Computed values

Compound & Space group & System & measured & Functional & Result \\
\hline
Ba2FeN2 & I4/mmm & - & - & r²SCAN & cell volume per atom 21.8 Å³/atom \\
triclinic BaTi2O4 & P-1 & - & - & r²SCAN+U & formation energy per atom -3.16 eV per atom \\
trigonal CaMnHf2Se6 & P312 & - & - & r²SCAN & site magnetic moment (max.) 4.41 μ_B; saturation magnetisation μ_0M_s 0.00 T; min(E_non-FM) − E_FM -2.2 meV per magnetic atom \\
Ti5VCrBi & Pmm2 & - & - & PBEsol+DMFT at 600 K with a fixed double counting & DMFT magnetic-ion character of the band-edge states (lesser of the two edge values, 0 if there is no gap or a broad band defines it) 0.00 % \\
tetragonal CsGaTe2 & I-42d & - & - & HSE & calculated direct gap E_g^dir 2.07 eV; calculated band gap with SOC 1.90 eV; calculated density 4.69 g cm⁻³; energy relative to competing phases 62 meV/atom \\
orthorhombic Sr2Cu2IrO5 & Cmce & - & - & r²SCAN & calculated density 7.39 g cm⁻³; energy relative to competing phases 64 meV/atom; E_coh per atom 4.92 eV per atom; DOS(E_F) 0.21 per eV per atom \\
MgZr2NbO3N3 & R3 & - & - & r²SCAN & calculated density 5.35 g cm⁻³; energy relative to competing phases 115 meV/atom; E_coh per atom 6.56 eV per atom \\
orthorhombic SnSb2O7 & Pnma & - & - & r²SCAN+rVV10 & net magnetization 0.00 μB/atom \\
Cu5FeSc4Ga2O13 & P-6m2 & - & - & r²SCAN+U & formation energy per atom -2.32 eV per atom \\
distorted infinite-layer CaFeO2 & - & - & - & r²SCAN+U & net magnetization 0.00 μB/atom \\
orthorhombic Au2CSe & Cmcm & - & - & r²SCAN+rVV10 & net magnetization 0.00 μB/atom \\
monoclinic ordered Cs2Te0.5S2.5 & P21/m & - & - & r²SCAN & calculated density 3.02 g cm⁻³; energy relative to competing phases 57 meV/atom; E_coh per atom 2.91 eV per atom \\
triclinic Ba2PdMoTe4 & P-1 & - & - & r²SCAN & formation energy per atom -1.13 eV per atom \\
rhombohedral Ba3Mo2O9 & R-3c & - & - & r²SCAN+rVV10 & calculated bandgap 3.12 eV \\
triclinic Cu3HfO5 & P-1 & - & - & r²SCAN & cell volume per atom 10.8 Å³/atom \\
Heusler Rh2MnGe & - & (331) slab & - & r²SCAN & γ_surf 1.70 J/m² \\
monoclinic TiRuTeO7 & P21 & - & - & r²SCAN+rVV10 & cell volume per atom 10.8 Å³/atom \\
cubic Cu4(SO4)Te & P213 & - & - & r²SCAN+rVV10 & cell volume per atom 14.2 Å³/atom \\
orthorhombic Tc2MnB & Cmcm & (023) slab & - & r²SCAN & work function φ 4.62 eV \\
HfN & R-3m & (01-18) surface & - & r²SCAN & γ_surf 2.21 J/m² \\
CrHf3N5 & Cmcm & - & - & a learned potential, harmonic, on a structure that the potential relaxed and DFT didn't & wavenumber of the lowest-lying q = 0 optical phonon computed with an ML potential (negative for an unstable mode) 58 cm⁻¹; highest zone-centre mode wavenumber from an ML force field neglecting LO/TO splitting 745 cm⁻¹; MLIP-predicted frequency of the softest cell-doubling mode (negative for an unstable mode) 37 cm⁻¹; frequency of the most unstable phonon mode with a machine-learned interatomic potential (negative, or 0 if all modes are stable) 0 cm⁻¹; highest phonon frequency from a machine-learned interatomic potential 745 cm⁻¹; mean phonon frequency ⟨ω⟩ (MLIP) 380 cm⁻¹ \\
MgBeW2N4 & R3m & - & - & r²SCAN & cell volume per atom 9.3 Å³/atom \\
Ca2SiO4 & I-42d & (312) surface & - & r²SCAN & γ_surf 1.21 J/m² \\
orthorhombic BaPbO3 & Imma & - & - & AFQMC on cohesion (with the RPA's size correction) & AFQMC atomization energy per atom 4.70 eV per atom; relative correlation contribution to the cohesive energy 49 % \\
tetragonal Fe2O(PO4) & P4122 & - & Fe2O(PO4) (α, Pnma): density = 4.039 g/cm³ (single crystal) & r²SCAN+U & calculated density 4.10 g cm⁻³; energy relative to competing phases 4 meV/atom \\
cubic Fe13Sn3 & Pm-3m & (100) slab & - & r²SCAN & γ_surf 1.58 J/m² \\
orthorhombic MgNb2O4 & Pnnm & light: lamp, lifetime: 1, gap: HSE06, bands: semilocal & - & HSE06, with r²SCAN's spin-orbit correction & calculated cell absorber E_g 2.16 eV \\
monoclinic Sc2Te2Se & C2/c & - & - & r²SCAN+rVV10 & net magnetization 0.00 μB/atom \\
orthorhombic MnO & Pca21 & - & MnO (Fm-3m): formation enthalpy = -90.8 kcal/mol (298 K) & HSE & formation energy per atom -1.90 eV per atom \\
AsTeO4Br & P-1 & - & - & r²SCAN+rVV10 & calculated direct gap E_g^dir 2.95 eV \\
cubic ScPt2Zn & Fm-3m & (211) slab & - & r²SCAN & work function φ 4.02 eV \\
trigonal MgFeCuAs2 & P3m1 & - & - & r²SCAN & site magnetic moment (max.) 3.14 μ_B; saturation magnetisation μ_0M_s 0.00 T; spin polarization ratio at the Fermi energy (absolute value) 0.00 %; min(E_non-FM) − E_FM -256 meV per magnetic atom \\